Simulation summary

1. TiNb<sub>2</sub>Al<sub>2</sub> (space group P4/mbm), Mo substitutional on Ti (Mo<sub>Ti</sub>), 1-in-6 replacement: GGA-PBEsol N(E) within ~0.4 eV of E<sub>F</sub> 0.692 states/eV per atom
2. Ir<sub>3</sub>Co<sub>4</sub> (space group Imm2): HSE (remark: not the ground state) total magnetic moment per atom 1.32 μB/atom